Computed values

HISS predicts that an As4 Ca1 Mg5(11-20) slab (space group P-3m1, No. 164) (8.6 Å thick layer) has an ionization potential (IP) of 4.86 eV. N12 gives As4 Ca2 Mn3 Ni1 (space group P-4m2, No. 115) a spin polarisation of the electronic states near the Fermi level of -39.93 % and a largest local spin magnetic moment μ_spin of 3.285 μB.